DFT results

1. CaRhSb2 (calcium rhodium antimonide) (space group R3m), (11-20)-oriented surface, t_film = 6.4 Å: PET-OMat-S (machine-learned potential) surface energy 0.63 J/m2